crystal; symmetry; functional; result
WTe2; R3m; r2SCAN+rVV10; minimum tungsten–tellurium bond distance d_min 2.72 angstrom
LaAgAuSi₂; I4̄m2; r2SCAN meta-GGA; worst-axis resistivity scaling figure of merit ρ0 × λ 19.8 ×10⁻¹⁶ Ω m²